First-principles data

- clean (110) surface of InP, reaction N (adatom) + P (top layer) → N (top layer) + P (adatom) (incorporation of an adatom), 1.47 nm² cell: rev-vdW-DF2//r2SCAN+rVV10 (remark: not checked against measurements; includes a rearrangement of the surface) incorporation energy (negative if favourable) 0.34 eV
- clean Si(001)-2×1, strained by −3.0% in its plane, reaction N (adatom) + Si (top layer) → N (top layer) + Si (adatom) (incorporation of an adatom), 2.22 nm² cell: HSE06-D3(BJ)//r2SCAN+rVV10 (remark: not checked against measurements) incorporation energy (negative if favourable) -0.88 eV